Simulation summary

[LAK on r²SCAN geometries] a-InGaZnO₄ (cooling rate 270 K/ps), O atom (bonded to 3 In and 1 Ga; 3.07 Å from the defect) at interstitial H (charge +1; as a hydroxyl; nearest metals Zn at 2.4 Å, In at 2.6 Å, Ga at 2.6 Å, In at 2.8 Å and In at 2.9 Å) (remark: such values missed their lab check; a learned potential made the glass): ¹⁷O NMR quadrupolar coupling parameter C_Q = 2.86 MHz